First-principles data

| Formula | Space group | Theory | Result |
|---|---|---|---|
| LaSb2B2N | I4/mmm | DFT (LDA) | density of states within about 0.2 eV of the Fermi level 0.311 states/eV per atom |
| Li2LaYSe4 | P2/m | DFT-r2SCAN | lowest optical phonon at the zone centre (negative if imaginary) 46.01 cm⁻¹; mean electronic relative permittivity 5.991; long-wavelength refractive index (mean over directions) 2.448 |